First-principles data

At the LAK with a full core hole on r²SCAN geometries level, an O atom (neighbours Ga at 1.84 Å (which has 4 O), Ga at 2.00 Å (5 O), Zn at 2.05 Å (4 O), Zn at 2.18 Å (5 O)) in amorphous 3:2:1 indium-gallium-zinc oxide (defect-free, quenched sample 7, 1 eV broadening, energy scale calibrated to ZnO's measured peak) (remark: not checked against measurements; a learned potential made the glass) shows an O K-edge absorption intensity at the top of peak 1 of 2 (as a cross section) of 1.17 Mb and an O K-edge absorption cross section at the 2nd of 2 peaks of 0.89 Mb. According to r2SCAN, a Zn atom (bonded to 4 O; 3.86 Å from the defect) at an O vacancy (charge +2; the missing O was bonded to 2 Ga and 1 Zn; nearest metals Zn at 2.0 Å, Ga at 2.3 Å, Ga at 2.6 Å, In at 3.0 Å and Ga at 3.7 Å) in amorphous In-Ga-Zn oxide (In:Ga:Zn = 1:4:1) (remark: such values missed their lab check; a learned potential made the glass; includes a lasting rearrangement of the glass) has a ⁶⁷Zn NMR quadrupolar coupling parameter C_Q of -14.9 MHz and a quadrupole asymmetry parameter η of 0.80. At the r2SCAN level, a Cr interstitial in ordered PbZr0.5Ti0.5O3 (R3m, rhombohedral) shows a distance between Cr and its nearest neighbor O in the 0 charge state of 1.99 Å. According to LAK with a full core hole on r²SCAN geometries, an O atom (neighbours Zn at 1.90 Å (which has 4 O), In at 2.07 Å (5 O), In at 2.11 Å (5 O); 2.89 Å from the defect) at an O vacancy (charge +2; the missing O was bonded to 3 In and 1 Zn; nearest metals Zn at 2.1 Å, In at 2.5 Å, In at 2.6 Å, In at 2.8 Å and Zn at 3.1 Å) in amorphous 5:1:3 indium-gallium-zinc oxide (1 eV broadening, energy scale calibrated to ZnO's measured peak) (remark: not checked against measurements; a learned potential made the glass; includes a lasting rearrangement of the glass) has an O K-edge absorption intensity at the top of peak 1 of 4 (as a cross section) of 0.85 Mb, an O K-edge absorption cross section at the 2nd of 4 peaks of 0.60 Mb, an O K-edge NEXAFS cross section at the 3rd of 4 maxima of 0.58 Mb and an O K-edge absorption cross section at the 4th of 4 peaks of 0.47 Mb. At the r²SCAN+rVV10//rev-vdW-DF2 level, solid Hf(C9H19O4Si2)2(OSiMe3)2 (C9H19O4Si2 has SMILES C[Si](C)(C)OC(=O)C=C([O-])O[Si](C)(C)C) (molecular crystal, space group C2/c, 2 formula units per primitive cell, hypothetical packing copied from the Zr analogue) (remark: the same calculation in rev-vdW-DF2 missed its lab check on differences between like compounds; melting and decomposition are ignored) shows a log10 of the vapor pressure in Pa at 25 °C of -6.1, a log10 of the vapor pressure in Pa at 100 °C of -0.4, a log10 of the vapor pressure in Pa at 150 °C of 2.3, a log10 of the vapor pressure in Pa at 200 °C of 4.4 and a sublimation point at 1 Torr of 419 K. According to harmonic transition-state theory on optB88-vdW//rev-vdW-DF2, the ligand-loss step in which adsorbed Al(N(CH3)2)(EtCp) sheds its EtCp ring, which stays adsorbed, leaving Al(N(CH3)2)*, on the CoAl(110) surface terminated by both Al and Co (remark: the same calculation in rev-vdW-DF2 missed its lab check on barriers; an adsorbate's ring lies on the surface, and has nearly left its metal; the program warned about an electronic state) has a lg(k_fwd/s⁻¹) at 200 °C of 10.8, a lg(k_fwd/s⁻¹) at 300 °C of 11.4 and a lg(k_fwd/s⁻¹) at 400 °C of 11.8. According to HSE06 on r²SCAN+rVV10 geometries, antipolar orthorhombic Pbca HfO2 with cation fractions of 3.12% lanthanum and 3.12% phosphorus (stress-free, one quasi-random Hf30LaPO64 cell) (remark: not checked against measurements) has a calculated band-gap energy (counting any defect levels) of 5.61 eV. According to HSE06, Be on Si's site next to vanadium (V, which isn't a vacancy) on Si's site in 4H-SiC (P63mc) (4H polytype, charge -2, spin 1/2, on the hexagonal site of Si and the quasi-cubic site of Si, about Cs symmetry, nucleus: Si with 4 C at 1.87 to 1.91 Å, 3.21 Å from the atom with the most spin, mean of 2 alike) has a Voronoi spin population of the atom of 0.008 electrons, a net s-electron spin within the atom's projector augmented-wave sphere of 0.003 electrons and a p-orbital spin population in the atom's PAW sphere of 0.004 electrons. At the RPBE//rev-vdW-DF2 level, the reaction Ru(hfac)2(CO)2* → Ru(hfac)(CO)2* + hfac* on Ru(0001) precovered with 23.9 B per nm² (1.59 nm² cell, hfac: hexafluoroacetylacetonate) (remark: the surface itself rearranges; the search may have missed a lower arrangement of the layer; only an estimate, as no saddle converged; the reactant is unbound in this method, so this means little) shows a reaction barrier measured from the adsorbed reactant of 1.19 eV. According to BEEF-vdW on rev-vdW-DF2 geometries, an ordered monolayer of the carboxylic acid C3H6O2 (R-COOH → RCOO* + ½ H2, R = ethyl) on bare Ag(111) surface (4.63 molecules per nm², 1 per cell) (remark: not checked against measurements) has a ΔE_rxn per molecule (vs uncoated surface + gas, negative if favourable) of -0.16 eV and a substrate workfunction (WF) before SAM deposition of 4.65 eV. At the HSE06 level, a vacant P site paired with a H interstitial in zincblende GaP (charge +1, spin 1/2, about Cs symmetry, nucleus: Ga with 3 P at 2.34 to 2.37 Å, with the most spin) (remark: this charge is never the stable one; the isotropic part lacks core polarization) shows an A_iso(⁶⁹Ga) of 1182 MHz and an anisotropic part (A∥ − a_iso)/2 of the ⁶⁹Ga hyperfine interaction of 70.6 MHz. At the r²SCAN ΔSCF on r²SCAN+rVV10 geometries level, a C atom (in C8H21HfN2; bonded to 2 H, N and C; C-N 1.46 Å, C-C 1.53 Å; one of 3 alike) of the adsorbed product of the step O-Hf(NEt2)3* → O-HfH(NEt2)2* + EtN=CHMe (earlier: Hf(NEt2)4 binds at O-H and loses NEt2 as HNEt2) on (101)-oriented α-cristobalite SiO2 with a single-silanol surface concentration of 4.9 × 10¹⁴ cm⁻² (coverage 0.61 per nm²) (remark: not checked against measurements; the product may have lower forms) shows a core-level C 1s binding-energy shift (relative to C bonded to 2 H, N and C in gaseous Hf(NEt2)4, a mean over 8 such atoms) of -0.11 eV, an initial-state part of the C 1s shift (relative to C bonded to 2 H, N and C in gaseous Hf(NEt2)4, a mean over 8 such atoms) of 0.37 eV and a final-state (screening) part of the C 1s shift (relative to C bonded to 2 H, N and C in gaseous Hf(NEt2)4, a mean over 8 such atoms) of -0.48 eV. According to PBEsol, the band of the bend of OH bonded to two Al (the highest in wavenumber of 3 such; one mode per cell) at the reacting site after the step O-SiMe3* + TiCl4 → O-TiCl3* + SiMe3Cl (earlier: SiMe3(NMe2) binds at O-H and loses NMe2 as HNMe2) on hydroxylated α-Al2O3(0001), with 15.3 bridging OH per nm² (1.4 nm² cell) (remark: not checked against measurements; the product may have lower forms) has an I_IR per cell (E ⊥ surface) of 23 km/mol. At the r²SCAN on PBEsol geometries level, randomly distributed Ga_Si substitutional defects in TiSi2 (Fddd, orthorhombic) (2.9 per 100 lattice sites, or 4% of the Si sites) shows a DOS at E_F of 0.37 states/(eV atom). At the r2SCAN level, a Re interstitial in NbC (Fm-3m, cubic) shows a net Bader charge of rhenium of 0.50 e, a local magnetic moment on Re of 0 μB, an Ω_rel of 26.1 Å^3, a minimum Re-C distance of 1.96 Å and a minimum Re-Nb distance of 2.25 Å. At the rev-vdW-DF2 level, (CH3)2NNH2* → N(CH3)2* + NH2* on PF3-precovered Mo(110) (3.6 PF3/nm²) (1.12 nm² cell) (remark: this method missed its lab check on clean surfaces' barriers) shows a reaction barrier measured from the adsorbed reactant of 0.44 eV and a transition-state destabilisation relative to the clean surface, both energies referenced to the gas (positive = less stable) of -0.34 eV.